First-principles data

At the DFT-HSE06 level, O on N's site next to a vacancy of B in BN in F-43m (charge -1, spin 1/2, about Cs symmetry) shows a summed spin population Σρ(B) of -0.02 electrons, a summed spin population Σρ(N) of 1.02 electrons and a summed spin population Σρ(O) of 0.00 electrons.